DFT results

a thermal average over PBEsol's bands (fitted to HSE06's, with spin-orbit coupling) run on Zn2SeS (space group P-4m2) finished: valence-band conductivity effective mass based on HSE06 bands = 0.750 m_e
a thermal average over PBEsol's bands (fitted to HSE06's, with spin-orbit coupling) run on geikielite (MgTiO3) (space group R-3) finished: valence-band conductivity effective mass based on HSE06 bands = 3.902 m_e
a thermal average over PBEsol's bands (fitted to HSE06's, with spin-orbit coupling) run on NaCl-type BaPo finished: valence-band conductivity effective mass based on HSE06 bands = 0.394 m_e
a thermal average over PBEsol's bands (fitted to HSE06's) run on T2-MgAl2C2 finished: valence-band conductivity effective mass based on HSE06 bands = 0.578 m_e
a thermal average over PBEsol's bands (fitted to HSE06's, with spin-orbit coupling) run on Cd3Te2S (space group Imm2), carriers: holes finished: valence-band conductivity effective mass based on HSE06 bands = 0.412 m_e
a thermal average over PBEsol's bands (fitted to HSE06's, with spin-orbit coupling) run on zinc-blende BeSe finished: valence-band conductivity effective mass based on HSE06 bands = 0.567 m_e
a thermal average over PBEsol's bands (fitted to HSE06's) run on cesium erbium telluride (CsErTe2) (space group P63/mmc) finished: valence-band conductivity effective mass based on HSE06 bands = 0.608 m_e
a thermal average over PBEsol's bands (fitted to HSE06's, with spin-orbit coupling) run on beryllium oxide (BeO) (space group P42/mnm) finished: valence-band conductivity effective mass based on HSE06 bands = 1.578 m_e
a thermal average over PBEsol's bands (fitted to HSE06's, with spin-orbit coupling) run on cadmium beryllium telluride (Cd3BeTe4) (space group P-43m) finished: valence-band conductivity effective mass based on HSE06 bands = 0.708 m_e
a thermal average over PBEsol's bands (fitted to HSE06's, with spin-orbit coupling) run on BeGeP2 (space group I-42d) finished: valence-band conductivity effective mass based on HSE06 bands = 0.432 m_e